First-principles data

We ran DFT-PBE on Na2CO3 (C2/m) and found that its d_min(Na–first shell) is 2.324 Å and its maximum first-shell Na–neighbour separation r_max is 2.726 Å.
We ran DFT-PBE on NaFeO2 (C2/m) and found that its d_min(Na–first shell) is 2.386 Å and its maximum first-shell Na–neighbour separation r_max is 2.400 Å.
We ran DFT-PBE on NaYC2O6 (C2) and found that its d_min(Na–first shell) is 2.394 Å and its maximum first-shell Na–neighbour separation r_max is 2.616 Å.
We ran DFT-r2SCAN on Na2TaNbO6 (R3) (remark: doubtful) and found that its d_min(Na–first shell) is 2.380 Å.
We ran DFT-r2SCAN on Na2H3CO4F (P2_1/m) and found that its d_min(Na–first shell) is 2.326 Å and its maximum first-shell Na–neighbour separation r_max is 2.478 Å.
We ran DFT-r2SCAN on hexagonal antiperovskite NaBa3N (strained +1.5% in shear between [0001] and [1-100]) (remark: doubtful: the cell may not be fully relaxed) and found that its d_min(Na–first shell) is 4.269 Å and its maximum first-shell Na–neighbour separation r_max is 4.515 Å.
We ran DFT-PBEsol on NaAgO2 (C2/m) and found that its d_min(Na–first shell) is 2.387 Å and its maximum first-shell Na–neighbour separation r_max is 2.409 Å.
We ran DFT-PBE on KNaH2Te2 (Pm) and found that its d_min(Na–first shell) is 3.216 Å and its maximum first-shell Na–neighbour separation r_max is 3.877 Å.